Simulation summary

At the r²SCAN+rVV10 level, Rb2PaUSe6 (Fm-3m) shows a sizes of spin moments (with spin-orbit coupling, U) of 1.16 μB.
At the r²SCAN level, Zr2CoSn2 (C2/m) shows a sizes of spin moments (with spin-orbit coupling, Co) of 1.23 μB.
At the r²SCAN level, EuAl2AmO6 (Imm2, No. 44) shows a sizes of spin moments (with spin-orbit coupling, Eu) of 6.15 μB, a sizes of spin moments (with spin-orbit coupling, Am) of 5.11 μB and a net spin moment (with spin-orbit coupling) of 11.81 μB per formula unit.
According to r²SCAN, AgHfTeO6 (C2/c, No. 15) has a sizes of spin moments (with spin-orbit coupling, Ag) of 0.47 μB.
At the r²SCAN+U+rVV10 level, Tl2MoBr4Cl2 (C2/m, No. 12) shows a sizes of spin moments (with spin-orbit coupling, Mo) of 1.46 μB.
According to r²SCAN+rVV10, LiAgOsBr6 (P-31c) has a sizes of spin moments (with spin-orbit coupling, Os) of 1.06 μB.
At the r²SCAN+U+rVV10 level, Tl2MnIn2Cl6 (C2/m, No. 12) shows a sizes of spin moments (with spin-orbit coupling, Mn) of 4.50 μB.
At the r²SCAN+U level, Ba2CoNpO6 (Fm-3m, No. 225) shows a sizes of spin moments (with spin-orbit coupling, Co) of 2.57 μB, a sizes of spin moments (with spin-orbit coupling, Np) of 1.07 μB and a net spin moment (with spin-orbit coupling) of 3.94 μB per formula unit.
According to r²SCAN, Pd9PtAu2 (P4/mmm) has a sizes of spin moments (with spin-orbit coupling, Pt) of 0.42 μB and a net spin moment (with spin-orbit coupling) of 2.89 μB per formula unit.
According to r²SCAN+rVV10, KIn2PuI6 (R3, No. 146) has a sizes of spin moments (with spin-orbit coupling, Pu) of 4.76 μB and a net spin moment (with spin-orbit coupling) of 4.87 μB per formula unit.
At the r²SCAN level, La2MnIr4Si3 (P-4m2, No. 115) shows a sizes of spin moments (with spin-orbit coupling, Mn) of 3.50 μB.
According to r²SCAN, TlOs(SO4)2 (C2/m, No. 12) has a sizes of spin moments (with spin-orbit coupling, Os) of 0.49 μB.
According to r²SCAN+rVV10, Ag2NiV2Te6 (P-1, No. 2) has a sizes of spin moments (with spin-orbit coupling, V) of 2.09 μB.
According to r²SCAN, Cs3PuO4(OH)2·3H2O (C2/c, No. 15) has a sizes of spin moments (with spin-orbit coupling, Pu) of 0.90 μB and a net spin moment (with spin-orbit coupling) of 0.96 μB per formula unit.
At the r²SCAN+rVV10 level, CaEu2Te3 (P-3m1) shows a sizes of spin moments (with spin-orbit coupling, Eu) of 6.86 μB and a net spin moment (with spin-orbit coupling) of 13.96 μB per formula unit.
According to r²SCAN, VAgAu6 (P4/mmm, No. 123) has a sizes of spin moments (with spin-orbit coupling, V) of 2.61 μB.